First-principles data

Task: estimate the r2SCAN result for trigonal Ca3Se2Te (P-3m1) (at 3 GPa).
Answer: (V − V0)/V0 -5.481 %

Q: What does r2SCAN give for trigonal TiNbNi2Zn2 (P-3m1) (at 5 GPa)?
A: The (V − V0)/V0 is -2.781 %.

Q: What does r2SCAN give for trigonal SnSiGe2 (P3m1) (at 4.5 GPa)?
A: The (V − V0)/V0 is -5.840 %.

Task: estimate the r2SCAN result for AlB5N6 (P3m1) (at 10 GPa).
Answer: (V − V0)/V0 -2.770 %

Q: What does r2SCAN give for hexagonal LiO (P-62m) (at 3 GPa)?
A: The (V − V0)/V0 is -3.358 %.

Task: estimate the r2SCAN result for tetragonal Na2TlPSe4 (I-42m) (at 2 GPa).
Answer: (V − V0)/V0 -7.423 %

Q: What does r2SCAN give for tetragonal WFe2Ni (P4/mmm) (at 5 GPa)?
A: The (V − V0)/V0 is -2.057 %.

Q: What does r2SCAN give for tetragonal Al5AsSb4 (I-4) (at 1.5 GPa)?
A: The (V − V0)/V0 is -2.372 %.

Task: estimate the r2SCAN result for tetragonal Cs2GeF2Cl4 (I4/mmm) (at 1 GPa).
Answer: (V − V0)/V0 -6.851 %

Q: What does r²SCAN+rVV10 give for trigonal ZrWS2Te2 (P3m1) (at 4 GPa)?
A: The (V − V0)/V0 is -7.785 %.

Q: What does r²SCAN+D3(BJ) give for 2H β-GaSe (at 0.5 GPa)?
A: The (V − V0)/V0 is -1.469 %.

Q: What does r2SCAN give for β-Si3N4 (P63/m) (at 3 GPa)?
A: The (V − V0)/V0 is -1.148 %.

Q: What does r2SCAN give for tetragonal CoNi2Ga3 (P4/mmm) (at 4 GPa)?
A: The (V − V0)/V0 is -2.058 %.

Q: What does HSE06 give for In4GaP4As (I-4m2) (at 2 GPa)?
A: The (V − V0)/V0 is -2.665 %.

Task: estimate the HSE06 result for trigonal In2GaAlP4 (P3m1) (at 6 GPa).
Answer: (V − V0)/V0 -6.511 %

Task: estimate the r2SCAN result for rhombohedral RbSrCaO6I (R3) (at 2.5 GPa).
Answer: (V − V0)/V0 -3.714 %